[DFT (PBE)] CdZnSeTe [R3m], (11-20) surface, 4.3 Å film: surface energy = 0.19 J/m²
[DFT-LDA] NaBH4 [P42/nmc], (001) surface, 8.7 Å film (remark: doubtful: it includes the strain energy of another functional's geometry): surface energy = 0.30 J/m²
[MACE-MPA-0 (machine-learned potential)] In2AlGaO6 [R3] (remark: doubtful: the cell and its end members may not have kept one structure): energy of mixing from InAlO3 and InGaO3 in the R3c structure = 2.118 meV/atom
[r2SCAN meta-GGA] rock-salt InN [Fm-3m], S substituting for N, 1 in 16: density of states within about 0.4 eV of the Fermi level = 0.055 states/eV per atom
[DFT-LDA] ordered Al1.5Ga0.5O3 [R3], substitutional tin on the aluminum site (site 2 of 3), x_Sn = 16.7% (remark: doubtful): net spin moment of the cell = 0.440 μB, largest spin moment on one atom = 0.298 μB
[HSE06 hybrid DFT] TiGe2O6 [C2], (001) surface, 5.8 Å film: theoretical smallest direct gap = 4.200 eV
[rSCAN] (110) zinc-blende AlP surface [F-43m], d_slab = 7.7 Å: theoretical band gap = 1.72 eV [measured: bulk AlP (F-43m): band gap 2.45 eV (300 K, indirect)]
[HSE06@PBE] SnS2, neutral sulfur-on-tin antisite defect in a sheet, supercell of 36 atoms: electron affinity = 4.95 eV
[DFT-LDA] Ba2SrSi6 [P-3m1] (remark: doubtful: it includes the strain energy of another functional's geometry): formation energy = -0.43 eV per atom
[DFT (PBE)] (101) ordered Al0.5In0.5 surface [P4/mmm], d_slab = 12.9 Å: work function = 3.95 eV
[r2SCAN meta-GGA] (010) Hg2ZnTe3 surface [Imm2], d_slab = 13.8 Å: electron affinity = 4.26 eV
[PET-OMat-S (machine-learned potential)] ZrTiN [Pmn2_1]: lowest optical phonon at the zone centre (negative if imaginary) = 91.32 cm⁻¹